Calculated properties

In$_3$La$_7$O$_2$ (space group Cmmm, #65) | r2SCAN meta-GGA | incompressibility: 59 GPa